DFT results

When ordered TiReS$_{0.5}$Se$_{3.5}$ (space group P3m1) is calculated with r2SCAN+D3(BJ), the electronic DOS in a window of about ±0.4 eV centered on the Fermi energy is 0.617 states/eV per atom. When ZnIn$_{2}$Te$_{4}$ (space group Fd$\bar{3}$m) is calculated with GGA-PBE (remark: doubtful), the electronic DOS in a window of about ±0.4 eV centered on the Fermi energy is 0.158 states/eV per atom. We ran GGA-PBEsol on Li$_{2}$Au$_{3}$F$_{6}$ (space group C2/m) (remark: doubtful: the average over energy may be far from the value at the Fermi level itself, and can even change the other way) and found that its electronic DOS in a window of about ±0.4 eV centered on the Fermi energy is 0.386 states/eV per atom. We ran r2SCAN+D3(BJ) on InB$_{2}$N$_{3}$ (space group P$\bar{6}$m2) and found that its electronic DOS in a window of about ±0.4 eV centered on the Fermi energy is 0.301 states/eV per atom. We ran LDA on Cu$_{2}$ZnSnSe$_{4}$ (space group Aem2) and found that its electronic DOS in a window of about ±0.4 eV centered on the Fermi energy is 0.257 states/eV per atom and its energy per atom referenced to the I$\bar{4}$ atomic arrangement is 61.27 meV/atom. We ran GGA-PBE on Ta$_{5}$NbN$_{6}$ (space group Cm) (-1% strain applied along the [010] axis) (remark: doubtful) and found that its electronic DOS in a window of about ±0.4 eV centered on the Fermi energy is 0.115 states/eV per atom. When CuS$_{2}$ (space group Pa$\bar{3}$) (uniaxially strained by -3% along [111], zero transverse strain) is calculated with GGA-PBEsol, the electronic DOS in a window of about ±0.4 eV centered on the Fermi energy is 0.497 states/eV per atom, the elastic strain energy is 7.643 meV/atom and the uniaxial stress σ (positive in tension) is -5.111 GPa. We ran r²SCAN on WRu3O8 (space group C2/m) (-4.5% biaxial strain in the (010) plane) and found that its electronic DOS in a window of about ±0.4 eV centered on the Fermi energy is 0.546 states/eV per atom. We ran RPBE on TiTaC$_{2}$ (space group R$\bar{3}$m) and found that its electronic DOS in a window of about ±0.4 eV centered on the Fermi energy is 0.288 states/eV per atom. When ordered MoS$_{0.8}$Se$_{1.2}$ (space group P$\bar{3}$m1) is calculated with r²SCAN, the electronic DOS in a window of about ±0.4 eV centered on the Fermi energy is 0.405 states/eV per atom. When VO$_{2}$ (space group Pmc2$_{1}$) (P = 3 GPa) is calculated with r²SCAN (remark: not the ground state; doubtful: the cells may differ in a second way, such as a distortion that only some of them made, so their differences needn't come from the stated change), the electronic DOS in a window of about ±0.4 eV centered on the Fermi energy is 0.498 states/eV per atom, the spin polarisation near the Fermi level is 3.37 % and the largest single-site spin moment (m$_{max}$) is 0.904 μ_B. When CsW$_{3}$O$_{9}$ (space group P6/mmm) (-1% strain applied along the [0001] axis) is calculated with GGA-PBEsol, the electronic DOS in a window of about ±0.4 eV centered on the Fermi energy is 0.122 states/eV per atom, the elastic strain energy is 2.726 meV/atom and the uniaxial stress σ (positive in tension) is -5.928 GPa. We ran r2SCAN+SOC on ordered W$_{0.125}$Mo$_{0.875}$N (space group P3m1) and found that its electronic DOS in a window of about ±0.4 eV centered on the Fermi energy is 0.358 states/eV per atom. When Co$_{3}$Ni$_{2}$Si$_{10}$ (space group C2/m) (applied [010]–[001] shear of +0.75%) is calculated with r²SCAN, the electronic DOS in a window of about ±0.4 eV centered on the Fermi energy is 0.193 states/eV per atom. When Mg$_{14}$SnSb (space group Amm2) is calculated with GGA-PBEsol, the electronic DOS in a window of about ±0.4 eV centered on the Fermi energy is 0.417 states/eV per atom. We ran LDA on ordered ZrSe$_{1.5}$Te$_{0.5}$ (space group P$\bar{3}$m1) and found that its electronic DOS in a window of about ±0.4 eV centered on the Fermi energy is 0.224 states/eV per atom. We ran GGA-PBE on BaFe$_{2}$S$_{3}$ (space group Cmcm) (-0.75% strain applied along the [100] axis) (remark: doubtful) and found that its electronic DOS in a window of about ±0.4 eV centered on the Fermi energy is 0.667 states/eV per atom, its elastic strain energy is 0.294 meV/atom and its uniaxial stress σ (positive in tension) is -0.529 GPa. We ran GGA-PBEsol on AgAlSe$_{2}$ (space group Pm) (remark: doubtful: the average over energy may be far from the value at the Fermi level itself, and can even change the other way) and found that its electronic DOS in a window of about ±0.4 eV centered on the Fermi energy is 0.393 states/eV per atom. We ran GGA-PBEsol on Ti$_{8}$C$_{5}$ (space group R$\bar{3}$m) ((11$\bar{2}$0)-plane biaxial strain: +0.5%) and found that its electronic DOS in a window of about ±0.4 eV centered on the Fermi energy is 0.508 states/eV per atom, its elastic strain energy is 0.776 meV/atom and its average in-plane stress (σ$_{xx}$ + σ$_{yy}$)/2 (tensile > 0) is 1.941 GPa. We ran r²SCAN on WGeSi (space group C2/m) and found that its electronic DOS in a window of about ±0.4 eV centered on the Fermi energy is 0.153 states/eV per atom. We ran GFN1-xTB (tight binding) on B6N5P (space group Cm) and found that its electronic DOS in a window of about ±0.4 eV centered on the Fermi energy is 0.160 states/eV per atom. When Cd3Sn2MgO6 (space group P4mm) is calculated with rVV10, the electronic DOS in a window of about ±0.4 eV centered on the Fermi energy is 0.076 states/eV per atom. We ran GGA-PBE on Y$_{3}$Pt$_{2}$Ga$_{9}$ (space group Immm) ((100)-plane biaxial strain: +1%) and found that its electronic DOS in a window of about ±0.4 eV centered on the Fermi energy is 0.339 states/eV per atom, its elastic strain energy is 1.736 meV/atom and its average in-plane stress (σ$_{xx}$ + σ$_{yy}$)/2 (tensile > 0) is 1.620 GPa. We ran PBEsol+U on SrEu (space group Cmmm) and found that its electronic DOS in a window of about ±0.4 eV centered on the Fermi energy is 1.132 states/eV per atom and its largest single-site spin moment (m$_{max}$) is 6.842 μ_B.